formula	system	functional	remark	result
bare AlN(10-10)	ordered monolayer of the carboxylic acid C12H24O3 (R-COOH → RCOO* + H*, R = 11-hydroxyundecyl, H* on a surface anion), 3.24 molecules per nm², 1 per cell	rev-vdW-DF2	this kind of calculation missed its lab check; such changes were mostly too negative	change in work function on coating (the step in the vacuum level, with no band bending) -1.29 eV
hydroxylated monoclinic HfO2(001), with 7.6 bridging OH per nm²	surface Hf atom (bonded to 6 O, and to F of the adsorbate; 1.2 Å below the adsorbate-free surface's top heavy atom) beside intact adsorbed SiF4, coverage 0.95 per nm²	r²SCAN ΔSCF on r²SCAN+rVV10 geometries	its lab check passed, but had no case like this; less sure for a transition metal in a compound	core-level Hf 4f7/2 binding-energy shift (relative to the substrate's own line) 0.37 eV; initial-state part of the Hf 4f7/2 shift (relative to the substrate's own line) 0.10 eV; final-state (screening) part of the Hf 4f7/2 shift (relative to the substrate's own line) 0.27 eV